Simulation summary

Calculations on wurtzite-derived manganese germanium nitride with DFT-r2SCAN yield a stiffness coefficient c44 of 70.9 GPa, a stiffness coefficient c55 of 63.8 GPa and a stiffness coefficient c66 of 77.0 GPa.